Simulation summary

HgZn2Se2Te [P3m1, trigonal], neutral tellurium vacancy, 24-atom cell, from the pure elements | N12 (remark: doubtful: it includes the strain energy of another functional's geometry) | formation enthalpy 1.47 eV
Y5RhPd4(110) surface [P4/mmm, tetragonal], 7.3 Å film | DFT (r2SCAN) | average nearest-neighbor distance 2.909 Å | z_max − z_min of the slab's atomic positions 4.972 Å | shortest interatomic distance d_min 2.769 Å
ordered In0.25Al0.75P0.75Sb0.25(11-20) surface [R3m, rhombohedral], 8.1 Å film | DFT (LDA) | electron affinity χ 4.37 eV
Li3PO4 [I-42m, tetragonal] | DFT (LDA) | elastic tensor component C44 65.33 GPa | Poisson's ratio from the Hill-averaged bulk and shear moduli 0.276 | polycrystalline P-wave velocity 7.357 km s⁻¹ | vt (polycrystal) 4.093 km s⁻¹ | elastic Debye temperature θD 646.2 K
ZrPd5Ag2(100) surface [I4/mmm, tetragonal], 10.1 Å film | hybrid DFT (HSE06) | work function 4.41 eV
FeCoGaSi [F-43m] | DFT (r2SCAN) | volume per atom 10.8 Å³ per atom
Cs2AuBi [Cmcm], P substituting for Bi, 1 in 8 | DFT (r2SCAN) | calculated largest energy gap near the Fermi level 1.154 eV | calculated highest occupied to lowest unoccupied eigenvalue gap 1.154 eV
SiSbTe3 [R-3, rhombohedral], two-dimensional crystal, 4 layers | HSE06+D3 | ionisation energy 4.96 eV
Mo4Cr3(100) surface [I4/mmm, tetragonal], 7.5 Å film | DFT (r2SCAN) | average nearest-neighbor distance 2.460 Å | z_max − z_min of the slab's atomic positions 5.971 Å | shortest interatomic distance d_min 2.326 Å
SrPb3Ti2O8 [Amm2, orthorhombic] | DFT (r2SCAN) | formation energy per atom -2.44 eV per atom
BaMn3As3(0001) surface [P6_3/m, hexagonal], 6.1 Å film | DFT (r2SCAN) (remark: doubtful) | ionisation energy 4.28 eV
ordered Mg0.6Hg0.4Se(100) surface [I-4m2, tetragonal], 8.5 Å film | hybrid DFT (HSE06) | average nearest-neighbor distance 2.548 Å | z_max − z_min of the slab's atomic positions 6.953 Å | shortest interatomic distance d_min 2.502 Å
ZrTaC2 [P3m1, trigonal], substitutional lead on the tantalum site (site 2 of 3), 1 in 9 | hybrid DFT (HSE06) | density of states within about 0.4 eV of the Fermi energy 0.228 states/eV per atom
PtNi5Al6 [Cmmm, orthorhombic], neutral carbon interstitial, 36-atom cell, from the pure elements | r2SCAN+rVV10 | formation enthalpy 2.82 eV
HfFeGe(001) surface [P4/nmm, tetragonal], 12.4 Å film | N12 | work function 3.13 eV
CrPt2Ni [I-4m2], Fe substituting for Ni, 1 in 8 | DFT (r2SCAN) | density of states within about 0.4 eV of the Fermi energy 0.981 states/eV per atom | spin polarisation in the vicinity of the Fermi level -12.82 % | total spin moment ms of the cell 7.698 μB | highest spin moment of any atom 3.343 μB
LaY5Bi6(010) surface [C2/m, monoclinic], 20.0 Å film | SOGGA | work function 3.84 eV
Cs2SrMnBr6 [P-3m1, trigonal] | DFT (LDA) | highest spin moment of any atom 4.260 μB
H4FeNBr3 [P6_3, hexagonal], substitutional carbon on the nitrogen site, 1 in 4 | hybrid DFT (HSE06) | calculated highest occupied to lowest unoccupied eigenvalue gap 1.633 eV | total spin moment ms of the cell 17 μB | highest spin moment of any atom 4.093 μB
BaPt3(11-20) surface [R-3m, rhombohedral], 4.5 Å film | DFT-PBEsol | E_surf 1.45 J m-2
InAlSe3 [R3m, rhombohedral] | r2SCAN+D3(BJ) | directionally averaged hole effective mass (harmonic mean) 0.821 m₀ | Hill-averaged shear modulus GH 19.38 GPa | Hill Young's modulus EH 49.52 GPa | elastic tensor component C11 100.4 GPa | elastic tensor component C12 32.94 GPa
Mg2PbSnS4 [P2/m, monoclinic], neutral tin interstitial, 32-atom cell, from the pure elements | hybrid DFT (HSE06) | formation enthalpy 2.99 eV
Mg4NiCu2 [R-3m, rhombohedral] | SevenNet-l3i5 (machine-learned potential) | Hill-averaged shear modulus GH 19.38 GPa | Hill Young's modulus EH 52.55 GPa | elastic tensor component C11 96.61 GPa | elastic tensor component C12 57.58 GPa | elastic tensor component C13 39.01 GPa | elastic tensor component C33 87.30 GPa
NbAu [P4/mmm, tetragonal] | rev-vdW-DF2 | density of states within about 0.2 eV of the Fermi energy 0.876 states/eV per atom | Fermi velocity averaged over the Fermi surface 5.384 10⁵ m/s